Compound; Space group; Functional; Result
VB2O4; C2/c; r2SCAN+U; "m_e*[010] 2.5 mₑ; electron effective mass perpendicular to the bc plane 6.4 mₑ; conduction-band effective mass along c 21 mₑ"
Li3UTe4; P2/c; r2SCAN+rVV10; "electron effective mass along a direction 3° from [001] 3.6 mₑ; m_e*[010] 17 mₑ; electron effective mass at 3° from the normal to the bc plane 18 mₑ"